{"formula": "ordered GaTe0.5Se0.5", "sg": "No. 166", "case": "applied [11-20]–[1-100] shear of +4.5%", "xc": "HSE06", "density of states within about 0.2 eV of the Fermi level [states/eV per atom]": 0.377, "mean Fermi velocity [10⁵ m/s]": 9.881, "energy relative to the unstrained cell [meV/atom]": 3.274, "shear stress [GPa]": 0.949}
{"formula": "Zr2SSeTe2", "sg": "P3m1", "case": "+1.6% uniaxial strain along [11-20]", "xc": "rVV10", "density of states within about 0.2 eV of the Fermi level [states/eV per atom]": 0.498, "energy relative to the unstrained cell [meV/atom]": 1.262, "uniaxial stress, positive in tension [GPa]": 0.909}
{"formula": "CuAgGaBO4", "sg": "No. 82", "xc": "PBEsol+D3(BJ)", "remark": "doubtful: it includes the strain energy of another functional's geometry", "formation energy [eV per atom]": -1.32}
{"formula": "CsBeCl3", "sg": "No. 12", "xc": "PBEsol", "remark": "doubtful", "hole mass (harmonic mean over directions) [m_e]": 4.167}
{"formula": "Rb2KZrOF5", "sg": "No. 107", "xc": "r²SCAN+D3(BJ)-ATM", "theoretical smallest direct gap [eV]": 5.387}
{"formula": "ordered Hf0.5Zr0.5V5", "sg": "No. 12", "xc": "r2SCAN", "formation energy [eV per atom]": 0.14}
{"formula": "CrZrCN", "sg": "No. 160", "xc": "HSE06", "remark": "not the ground state", "lowest optical phonon at the zone centre (negative if imaginary) [cm⁻¹]": 184.7}
{"formula": "SrCuO2", "sg": "No. 63", "xc": "r2SCAN", "lowest optical phonon at the zone centre (negative if imaginary) [cm⁻¹]": 83.57}